Computed values

| compound | case | functional | average Ti–O_phenol distance [Å] | average Ti–O distance to the hydroxo ligands [Å] | mean bond length ⟨Ti–O_w⟩ [Å] | number of solute–H···OH₂ hydrogen bonds to the outer waters | count of accepted hydrogen bonds from outer-sphere water |
|---|---|---|---|---|---|---|---|
| aqueous [Ti(C6H5O)(OH)(H2O)4]²⁺ | octahedral, singlet, ligand bound by 1 phenolic O; ligand, in any protonation state: phenolate | B3LYP-D4/C-PCM with 12 explicit outer waters | 1.815 | 1.778 | 2.082 | 9 | 1 |